Calculated properties

Within r2SCANh, Hg8Zn3FeTe12 (P1) is found to have a volume per atom of 33 Å3/atom.

The (101) face of TiV2N (titanium vanadium nitride) (C222_1, No. 20) was studied in DFT-r2SCAN, where its work function φ equals 3.6 eV.

chalcopyrite ZnGeP2 was studied in G0W0 from r2SCAN (with r2SCAN's spin-orbit coupling added), where its calculated offset of the smallest direct gap above the band gap in G0W0 with SOC equals 0.11 eV.

Within r2SCAN+U, Ca8Mo15O32Se (P1, No. 1) is found to have a magnetization M of 0.0 Bohr magnetons per atom.

Within DFT-r2SCAN, La2AlRuO6 (lanthanum aluminum ruthenium oxide) (R-3, No. 148) is found to have a formation energy of -3.0 eV per atom.

Within HSE06, as a correction to r2SCAN+rVV10, a LiGe3AsTe5(010) slab (Cm, No. 8) (remark: a learned potential puts a cut that couldn't be used 0.17 J/m² lower) is found to have an IP (HSE06) of 4.81 eV and an EA (HSE06) of 4.35 eV.

Within DFT-r2SCAN, Zn2InSbO6 (R3, No. 146) is found to have a ρ_calc of 6.76 g cm⁻³ and a crystal binding energy relative to isolated atoms of 4.14 eV per atom.

Within DFT-r2SCAN, the (001) face of Mg-Ti-Ni compound MgTiNi (P4/nmm, No. 129) (spin polarization neglected) is found to have a work function φ of 3.5 eV.

cubic Laves phase LaAl2 was studied in DFT-r2SCAN, where its formation energy equals -0.5 eV per atom. In experiments on LaAl2 (Fd-3m), the formation enthalpy is -150.62 kJ/mol (298 K).

Pd2Se3 (palladium selenide) (Cmcm, No. 63) was studied in r2SCAN+rVV10, where its ρ_calc equals 6.57 g cm⁻³, its E_compound − E_competing phases equals 27 meV per atom and its crystal binding energy relative to isolated atoms equals 3.72 eV per atom.

ScGeTe4 (Cmc21) was studied in rev-vdW-DF2, where its ρ_calc equals 5.94 g cm⁻³, its E_compound − E_competing phases equals 47 meV per atom and its D(EF) equals 0.35 per eV per atom.

Within r2SCAN+rVV10, Hf3SnO8 (P-1) is found to have a calculated energy gap of 3.9 eV.

NaBiTe2 (sodium bismuth telluride) (R-3m, No. 166) was studied in r2SCAN+rVV10, where its bulk modulus B equals 32 GPa.

Within r2SCAN+rVV10, Li4Ba3Bi4 (Immm) is found to have a magnetization M of 0.0 Bohr magnetons per atom.

Within r2SCAN+rVV10, Ca2BiScO6 (calcium bismuth scandium oxide) (P2_1/c, No. 14) is found to have a ρ_calc of 5.61 g cm⁻³, an E_compound − E_competing phases of -29 meV per atom and a crystal binding energy relative to isolated atoms of 5.58 eV per atom.

Within r2SCAN+rVV10, HfTiN2 (R-3m) is found to have a volume per atom of 11 Å3/atom.